[DFT-r2SCAN] ScZnS2 (R-3m): bulk resistivity × MFP, basal plane = 20.91 10⁻¹⁶ Ω m², ρ0 × λ (∥ c) = 15.45 10⁻¹⁶ Ω m²
[AM05] L1₁-ordered CuPt: bulk resistivity × MFP, basal plane = 6.708 10⁻¹⁶ Ω m², ρ0 × λ (∥ c) = 14.76 10⁻¹⁶ Ω m²
[DFT-r2SCAN] Rh2PdSn (I4/mmm): bulk resistivity × MFP, basal plane = 8.568 10⁻¹⁶ Ω m², ρ0 × λ (∥ c) = 7.552 10⁻¹⁶ Ω m²
[r2SCAN+SOC] AuV (P4/mmm), at the lattice parameters of VPt: bulk resistivity × MFP, basal plane = 5.299 10⁻¹⁶ Ω m², ρ0 × λ (∥ c) = 9.218 10⁻¹⁶ Ω m²
[DFT-PBEsol] HfAl2Si (I4/mmm): bulk resistivity × MFP, basal plane = 13.03 10⁻¹⁶ Ω m², ρ0 × λ (∥ c) = 10.37 10⁻¹⁶ Ω m²
[DFT-PBEsol] ZnPd2Ta (P4/mmm): bulk resistivity × MFP, basal plane = 8.973 10⁻¹⁶ Ω m², ρ0 × λ (∥ c) = 10.66 10⁻¹⁶ Ω m², Poisson's ratio νH in the Hill approximation = 0.317, isotropic aggregate VP = 4.833 km/s, polycrystalline shear wave velocity = 2.502 km/s, Debye characteristic temperature from elastic data = 340.1 K
[DFT-r2SCAN] α-Ti (P63/mmc), +2% uniaxial strain along [0001], other dimensions held: bulk resistivity × MFP, basal plane = 13.71 10⁻¹⁶ Ω m², ρ0 × λ (∥ c) = 10.57 10⁻¹⁶ Ω m², strain energy per atom = 4.390 meV/atom, applied uniaxial stress (σ > 0 for tension) = 3.852 GPa
[DFT-PBEsol] Sc2TeSe (P-6m2), +4.5% [0001] uniaxial strain: bulk resistivity × MFP, basal plane = 16.97 10⁻¹⁶ Ω m², ρ0 × λ (∥ c) = 15.07 10⁻¹⁶ Ω m², strain energy per atom = 10.70 meV/atom, applied uniaxial stress (σ > 0 for tension) = 3.012 GPa
[DFT-PBEsol] La3N2S (P-3m1): bulk resistivity × MFP, basal plane = 20.09 10⁻¹⁶ Ω m², ρ0 × λ (∥ c) = 110.9 10⁻¹⁶ Ω m², Poisson's ratio νH in the Hill approximation = 0.282, isotropic aggregate VP = 5.399 km/s, polycrystalline shear wave velocity = 2.973 km/s, Debye characteristic temperature from elastic data = 363.0 K
[DFT-PBEsol] Y2IrAuC (P4/mmm): bulk resistivity × MFP, basal plane = 18.18 10⁻¹⁶ Ω m², ρ0 × λ (∥ c) = 14.99 10⁻¹⁶ Ω m², Poisson's ratio νH in the Hill approximation = 0.297, isotropic aggregate VP = 4.597 km/s, polycrystalline shear wave velocity = 2.470 km/s, Debye characteristic temperature from elastic data = 309.3 K
[DFT-r2SCAN] RuPt (P-3m1), on the lattice of RuNi: bulk resistivity × MFP, basal plane = 4.543 10⁻¹⁶ Ω m², ρ0 × λ (∥ c) = 5.356 10⁻¹⁶ Ω m²
[DFT-r2SCAN] CdZnAgTi (P4mm), at the lattice parameters of TiAgZnIn: bulk resistivity × MFP, basal plane = 10.05 10⁻¹⁶ Ω m², ρ0 × λ (∥ c) = 12.77 10⁻¹⁶ Ω m²